First-principles data

monoclinic CdSbO2F in #11, under uniaxial strain of -2% in the [010] direction / HSEsol / computed band gap 3.00 eV